Simulation summary

Compound & Space group & Case & Method & Remark & Result \\
\hline
K2IrCl2Br4 & C2/m & (001) surface, 11.7 Å film & HSE06 hybrid DFT & - & ionization potential 6.79 eV \\
Fe7Co(100) surface & I4/mmm, tetragonal & d_slab = 9.9 Å & r2SCAN meta-GGA & - & surface energy 2.58 J/m2 \\
AgBrCl & - & neutral Ag vacancy in a sheet, 36-atom cell & HSEsol & doubtful: the run may have ended in a false, metastable or unconverged electronic or spin state & density of states within about 0.4 eV of the Fermi level 0.571 states/eV per atom \\
Ru7B3 & P6_3mc, hexagonal & O_{B}, 1 out of 12 & MACE-MPA-0 (machine-learned potential) & - & substitution energy 1.46 eV \\
Nb5As4 & I4/m & - & r2SCAN meta-GGA & - & density of states within about 0.4 eV of the Fermi level 0.407 states/eV per atom \\
Na2Tl6TeBr7 & Imm2 & close pair & SCAN+rVV10 & - & calculated widest gap near the Fermi level 0.693 eV; calculated gap between filled and empty levels 0.693 eV \\
InAuNiSn & C2/m, monoclinic & - & r²SCAN+rVV10 & - & calculated band gap 0.00 eV \\
HgZnCdSSe2 & P1 & - & HSE06 hybrid DFT & - & lattice constant a 13.83 Å; lattice constant b 4.177 Å; lattice constant c 5.940 Å; density 6.080 g/cm³; mean distance to the nearest neighbour 2.463 Å; mean distance from Zn to its 4 nearest neighbours 2.452 Å \\
Mn2Co3Ni3 & P4mm & - & DFT-LDA & doubtful & density of states within about 0.4 eV of the Fermi level 1.358 states/eV per atom; spin polarisation near the Fermi level 42.33 %; largest spin moment on one atom 2.728 μB \\
Mg2Cd5HgS8 & Fmm2, orthorhombic & - & r²SCAN50 & doubtful: it includes the strain energy of another functional's geometry & energy of mixing from MgCd3S4 and MgHg3S4 in the P-4m2 structure -0.006 meV/atom \\
Zn2SeMoO7 & P21 & P substituting for O (site 6 of 7), 1 in 28 & DFT (PBEsol) & - & substitution energy 5.28 eV \\
Ge2N2O & Cmc21 & - & DD-RSH-CAM & - & calculated band gap 5.68 eV \\
TiW2 & I4/mmm & (001) surface, 4.7 Å film & DFT (PBEsol) & - & calculated band gap 0.00 eV \\
SrMn2F6 & P-31m, trigonal & - & LAK & - & largest spin moment on one atom 4.607 μB \\
KNaCu2Te2(11-20) surface & P-3m1, trigonal & d_slab = 8.8 Å & MACE-MPA-0 (machine-learned potential) & - & surface energy 0.36 J/m2 \\
SrPt2As2(010) surface & P2_1/c, monoclinic & d_slab = 4.5 Å & mBEEF & - & density of states within about 0.4 eV of the Fermi level 0.418 states/eV per atom \\
Zn3Hg2Se2Te3 & Cm & - & r2SCAN meta-GGA & - & formation energy -0.47 eV/atom \\
BaSrLaTaO6 & Cm, monoclinic & - & DFT (PBEsol) & doubtful: the cell and its end members may not have kept one structure & energy of mixing from Ba2LaTaO6 and Sr2LaTaO6 in the C2/m structure 3.879 meV/atom \\
LaY2In6(10-10) surface & P6/mmm, hexagonal & d_slab = 7.4 Å & MS-PBEl & - & calculated band gap 0.00 eV \\
Sc4Ir2Au & R-3m, rhombohedral & Cd_{Au}, 1 out of 4 & HSE06 hybrid DFT & - & density of states within about 0.4 eV of the Fermi level 0.456 states/eV per atom \\
LiTi3Co8Si4 & Pm-3m & - & DFT (PBEsol) & - & spin polarisation near the Fermi level 28.14 %; largest spin moment on one atom 0.658 μB; energy of mixing from TiCo2Si and LiCo2Si in the Fm-3m structure -16.77 meV/atom \\
Sr2Cu4GeP3 & P-4m2, tetragonal & Sb_{P} (4-fold site), 1 out of 12 & MS-B86bl & doubtful: it includes the strain energy of another functional's geometry & substitution energy 0.11 eV \\
TiNb2Mo5 & I4/mmm & Ta substituting for Ti, 1 in 4 & r²SCAN+SOC & doubtful: it includes the strain energy of another functional's geometry & substitution energy -0.24 eV \\
LaAlWO6 & P312, trigonal & - & DFT-LDA & doubtful: it includes the strain energy of another functional's geometry & formation energy -3.19 eV/atom \\
Sr6Ru3O14 & P3 & - & r2SCAN meta-GGA & not the ground state & lattice constant a 8.894 Å; lattice constant c 5.187 Å \\
TiPd4 & I4/m, tetragonal & - & r2SCAN meta-GGA & - & calculated band gap 0.00 eV \\
CdSn2O2Br2 & - & N_{O} in a sheet, 16.7% N doping & HSE12s & - & calculated widest gap near the Fermi level 2.184 eV; calculated gap between filled and empty levels 0.814 eV; net spin moment of the cell 1 μB; largest spin moment on one atom 0.366 μB \\
La2AgGa2(100) surface & P4/mbm, tetragonal & d_slab = 10.6 Å & PET-OMAD-S (machine-learned potential) & - & surface energy 0.97 J/m2 \\
PtAu(10-10) surface & P6_3/mmc, hexagonal & d_slab = 12.1 Å & MVS & - & density of states within about 0.4 eV of the Fermi level 0.607 states/eV per atom \\
MgPb3Sn2S6 & P3m1, trigonal & Se_{S} (site 6 of 6), 1 out of 18 & DFT-LDA & doubtful: it includes the strain energy of another functional's geometry & substitution energy 1.16 eV \\
Ca3PClI2 & P4/mmm, tetragonal & - & HSE06 hybrid DFT & - & density 3.309 g/cm³; mean distance to the nearest neighbour 2.977 Å; lattice constant a 5.955 Å; lattice constant c 6.233 Å; mean distance from I to its 4 nearest neighbours 3.047 Å \\
Sc3Rh2In3 & P-62m, hexagonal & Sn_{In}, 1 out of 9 & r2SCAN meta-GGA & - & lattice constant a 7.445 Å; lattice constant c 3.288 Å; mean distance from the doped site to its 12 nearest neighbours 3.102 Å; change in volume per atom 0.049 % \\